DFT results

We ran ωB97M-V//ωB97X-D3(BJ) on gaseous TeF (name: tellurium monofluoride) and found that its change in the cation's energy on relaxing from the neutral's geometry is -0.06 eV and its change in the anion's energy on relaxing from the neutral's geometry is -0.10 eV.
We ran ωB97M-V//ωB97X-D3(BJ) on gaseous Si(OMe)3(OEt) (name: ethoxytrimethoxysilane) and found that its change in the cation's energy on relaxing from the neutral's geometry is -0.77 eV.
We ran ωB97M-V//ωB97X-D3(BJ) on gaseous Al(O)Me (name: methyloxoaluminium) and found that its change in the cation's energy on relaxing from the neutral's geometry is -0.24 eV and its change in the anion's energy on relaxing from the neutral's geometry is -0.49 eV.
When gaseous IrBr3 (name: iridium tribromide) is calculated with ωB97M-V//ωB97X-D3(BJ) (remark: a ground state's spin is unsure), the change in the cation's energy on relaxing from the neutral's geometry is -0.10 eV and the change in the anion's energy on relaxing from the neutral's geometry is -0.29 eV.
When gaseous HNO3 (name: nitric acid) is calculated with ωB97M-V//ωB97X-D3(BJ), the change in the cation's energy on relaxing from the neutral's geometry (the cation is in loosely held pieces) is -1.17 eV.
We ran ωB97M-V//ωB97X-D3(BJ) on gaseous W(CO)(NO) (name: carbonyl(nitrosyl)tungsten) (remark: a ground state's spin is unsure; spin-contaminated) and found that its change in the cation's energy on relaxing from the neutral's geometry is -0.20 eV.
We ran ωB97M-V//ωB97X-D3(BJ) on gaseous Se(OH)2 (name: dihydroxoselenium) and found that its change in the cation's energy on relaxing from the neutral's geometry is -0.38 eV.
When gaseous GaMe2(nBu) (name: butyldimethylgallium) is calculated with ωB97M-V//ωB97X-D3(BJ), the change in the cation's energy on relaxing from the neutral's geometry is -0.94 eV.
When gaseous InMe(SMe) (name: (methanethiolato)(methyl)indium) is calculated with ωB97M-V//ωB97X-D3(BJ), the change in the cation's energy on relaxing from the neutral's geometry is -0.97 eV and the change in the anion's energy on relaxing from the neutral's geometry is -0.44 eV.
We ran ωB97M-V//ωB97X-D3(BJ) on gaseous VH2 (name: vanadium dihydride) (remark: spin-contaminated) and found that its change in the cation's energy on relaxing from the neutral's geometry (the cation is rearranged) is -1.61 eV.
When gaseous HfF2(NH3) (name: amminedifluorohafnium) is calculated with ωB97M-V//ωB97X-D3(BJ) (remark: the spin-orbit correction may lower a closed shell slightly too much), the change in the cation's energy on relaxing from the neutral's geometry is -0.39 eV and the change in the anion's energy on relaxing from the neutral's geometry (the anion is in loosely held pieces) is 0.00 eV.
We ran ωB97M-V//ωB97X-D3(BJ) on gaseous WF5(OiPr) (name: pentafluoro(isopropoxo)tungsten) (remark: the ion is at best metastable) and found that its change in the cation's energy on relaxing from the neutral's geometry is -1.31 eV.
We ran ωB97M-V//ωB97X-D3(BJ) on gaseous MoCpCl (name: chloro(cyclopentadienyl)molybdenum) and found that its change in the cation's energy on relaxing from the neutral's geometry is -0.22 eV and its change in the anion's energy on relaxing from the neutral's geometry is -0.03 eV.
We ran ωB97M-V//ωB97X-D3(BJ) on gaseous GeF2(NH2) (name: amidodifluorogermanium) and found that its change in the cation's energy on relaxing from the neutral's geometry is -1.20 eV and its change in the anion's energy on relaxing from the neutral's geometry is -0.82 eV.
We ran ωB97M-V//ωB97X-D3(BJ) on gaseous HfF4(PH3) (name: tetrafluoro(phosphine)hafnium) and found that its change in the cation's energy on relaxing from the neutral's geometry (the cation is in loosely held pieces) is -1.88 eV.
When gaseous Ta(NMe2)3 (name: tris(dimethylamido)tantalum) is calculated with ωB97M-V//ωB97X-D3(BJ), the change in the cation's energy on relaxing from the neutral's geometry is -0.14 eV.
When gaseous CF3C≡CH (name: 3,3,3-trifluoropropyne) is calculated with ωB97M-V//ωB97X-D3(BJ), the change in the cation's energy on relaxing from the neutral's geometry is -0.29 eV.
We ran ωB97M-V//ωB97X-D3(BJ) on gaseous CH2tBu (name: neopentyl radical) and found that its change in the cation's energy on relaxing from the neutral's geometry (the cation is rearranged) is -1.77 eV.
We ran ωB97M-V//ωB97X-D3(BJ) on gaseous MoCl2(NMe2) (name: dichloro(dimethylamido)molybdenum) and found that its change in the cation's energy on relaxing from the neutral's geometry is -0.51 eV and its change in the anion's energy on relaxing from the neutral's geometry is -0.46 eV.
We ran ωB97M-V//ωB97X-D3(BJ) on gaseous AlH(NMe2) (name: (dimethylamido)hydridoaluminium) and found that its change in the cation's energy on relaxing from the neutral's geometry is -0.90 eV and its change in the anion's energy on relaxing from the neutral's geometry is -0.35 eV.
We ran ωB97M-V//ωB97X-D3(BJ) on gaseous EtSH (name: ethanethiol) and found that its change in the cation's energy on relaxing from the neutral's geometry is -0.05 eV.
When gaseous Pt(CO)2 (name: dicarbonylplatinum) is calculated with ωB97M-V//ωB97X-D3(BJ), the change in the cation's energy on relaxing from the neutral's geometry is -0.13 eV and the change in the anion's energy on relaxing from the neutral's geometry is -0.14 eV.
We ran ωB97M-V//ωB97X-D3(BJ) on gaseous LuMe (name: methyllutetium) and found that its change in the cation's energy on relaxing from the neutral's geometry is -0.01 eV.
When gaseous Si(CF3) (name: (trifluoromethyl)silicon) is calculated with ωB97M-V//ωB97X-D3(BJ), the change in the cation's energy on relaxing from the neutral's geometry (the cation is rearranged) is -1.86 eV and the change in the anion's energy on relaxing from the neutral's geometry is -0.16 eV.
We ran ωB97M-V//ωB97X-D3(BJ) on gaseous nacnac (name: the neutral radical of the N,N'-dimethyl-2,4-pentanediiminato ligand) and found that its change in the cation's energy on relaxing from the neutral's geometry (the cation is rearranged) is -3.49 eV and its change in the anion's energy on relaxing from the neutral's geometry is -0.40 eV.
We ran ωB97M-V//ωB97X-D3(BJ) on gaseous VMe4 (name: tetramethylvanadium) and found that its change in the cation's energy on relaxing from the neutral's geometry is -0.26 eV and its change in the anion's energy on relaxing from the neutral's geometry is -0.41 eV.
We ran ωB97M-V//ωB97X-D3(BJ) on gaseous AcOEt (name: ethyl acetate) and found that its change in the cation's energy on relaxing from the neutral's geometry is -0.35 eV.
We ran ωB97M-V//ωB97X-D3(BJ) on gaseous AlFI2 (name: fluorodiiodoaluminium) and found that its change in the cation's energy on relaxing from the neutral's geometry is -0.43 eV and its change in the anion's energy on relaxing from the neutral's geometry is -1.18 eV.
When gaseous CF3SH (name: trifluoromethanethiol) is calculated with ωB97M-V//ωB97X-D3(BJ), the change in the cation's energy on relaxing from the neutral's geometry is -0.28 eV.
We ran ωB97M-V//ωB97X-D3(BJ) on gaseous SnCl(NH2) (name: amidochlorotin) and found that its change in the cation's energy on relaxing from the neutral's geometry is -0.63 eV and its change in the anion's energy on relaxing from the neutral's geometry is -0.37 eV.
When gaseous BMe2(iPr) (name: isopropyldimethylborane) is calculated with ωB97M-V//ωB97X-D3(BJ), the change in the cation's energy on relaxing from the neutral's geometry is -0.96 eV.
We ran ωB97M-V//ωB97X-D3(BJ) on gaseous CH2F (name: fluoromethyl radical) and found that its change in the cation's energy on relaxing from the neutral's geometry is -0.54 eV.